First-principles data

With r²SCAN+SOC, we obtain for a Nb3W2Mo4(10-10) slab in P-3m1, No. 164 (11.7 Å thick film) (remark: doubtful) a N(E) within ~0.2 eV of E_F of 0.683 states/eV per atom.
With LDA, we obtain for a Ti3VC2N2(010) slab in C2/m, No. 12 (4.5 Å thick film) (remark: doubtful: the average over energy may be far from the value at the Fermi level itself, and can even change the other way) a N(E) within ~0.2 eV of E_F of 0.484 states/eV per atom.